Computed values

amorphous SiO2 with 4.1 OH per 100 Å² of surface, tricarbonyl(cycloheptatriene)molybdenum adsorbed on a full inhibitor layer of butylphosphonic acid (bound by BuPO3H2 + OH* → PC4H10O3* + H2O; 3.4 per nm²), 1.45 nm² of surface per supercell by transition-state theory on optB88-vdW//r2SCAN+rVV10 (remark: not checked against measurements; one patch of a glass that a learned potential made; the slab has a lower form; with estimated vibrations) -> Arrhenius E_a for molecular desorption at 250 °C 0.75 eV, log10 of the first-order rate constant for molecular desorption in s⁻¹ at 150 °C 9.0, log10 of the first-order rate constant for molecular desorption in s⁻¹ at 250 °C 10.7, log10 of the first-order rate constant for molecular desorption in s⁻¹ at 350 °C 11.8